Calculations on K₂BaZn₂S₄ (space group C2/m, monoclinic) with hybrid DFT (HSE06) yield a computed band-gap energy of 3.11 eV.
Calculations on Mn₄GeAs₃ (space group Pmm2, orthorhombic) with DFT (r2SCAN) yield a computed band-gap energy of 0.00 eV.
With hybrid DFT (HSE06), we obtain for NH₄N₅ (ammonium pentazolate) (space group Pcca, orthorhombic) a computed band-gap energy of 7.18 eV.
Calculations on BaMn₂FeH₈ (space group P-3, trigonal) with hybrid DFT (HSE06) yield a computed band-gap energy of 2.94 eV.
Calculations on NiVTe₄ (space group P2/m, monoclinic) with hybrid DFT (HSE06) yield a computed band-gap energy of 0.00 eV.
With hybrid DFT (HSE06), we obtain for Sr₄PaNp₃N₈ (space group R-3m, rhombohedral) a computed band-gap energy of 0.00 eV.
Calculations on BaSr₃Sb₂O (space group I4mm, tetragonal) with hybrid DFT (HSE06) yield a computed band-gap energy of 1.34 eV.
With GW (G0W0@HSE06), we obtain for ScAl3C3 (space group P63/mmc) a computed band-gap energy of 1.14 eV.